## Hf5Ge3N (P63/mcm), neutral C interstitial, 36-atom cell
HSE12 results
N(E) within ~0.4 eV of EF: 0.265 states/eV per atom

## AlBNP (P3m1), (11-20)-oriented surface, 9.5 Å film
DFT (PBEsol) results
ionization potential (IP): 5.1 eV

## InGa2Al3As6 (Pmm2), neutral antisite In on the As sublattice (next to 4 Al), 24-atom cell, from the pure elements
r2SCAN meta-GGA results
remark: doubtful
defect formation enthalpy ΔHf: 3.6 eV

## Zr2TaNbTe8 (P-3m1), neutral Nb-on-Zr antisite, 36-atom cell
r2SCAN+D3(BJ) results
N(E) within ~0.4 eV of EF: 0.506 states/eV per atom

## Cd2SnSeS3 (P1)
r2SCAN meta-GGA results
calculated band gap Eg: 1.6 eV

## Co3Pt5 (P4/mmm), (110)-oriented surface, 7.6 Å film
HSEsol results
calculated band gap Eg: 0.0 eV

## Sc2IrAg (Fm-3m), neutral Ag-on-Sc antisite, 32-atom cell
r2SCAN meta-GGA results
average outward displacement of the defect's nearest neighbors: 0.058 angstrom
maximum host-atom displacement: 0.099 angstrom

## CdO (P6_3/mmc), (0001)-oriented surface, 4.7 Å film
HSE06 hybrid DFT results
calculated lowest direct band-gap energy E_dir: 1.840 eV
experiment: bulk CdO (phase not stated): smallest direct gap 2.28 eV (100 K, thermoreflectance)

## InGa5Se5S (Cm), sheet, 1 layer
HISS results
remark: doubtful
ionization potential (IP): 6.6 eV

## Ag4Cu3Al (P3m1), substitutional Zn on the Al site, 1 in 4
r2SCAN meta-GGA results
substitution energy E_sub: 0.0 eV

## Hf3MnN (Cmcm), neutral missing N atom, 30-atom cell
r2SCAN meta-GGA results
average outward displacement of the defect's nearest neighbors: 0.052 angstrom
maximum host-atom displacement: 0.073 angstrom

## WIr8 (I4/mmm), (001)-oriented surface, 3.8 Å film
DFT-LDA results
remark: doubtful
N(E) within ~0.2 eV of EF: 1.702 states/eV per atom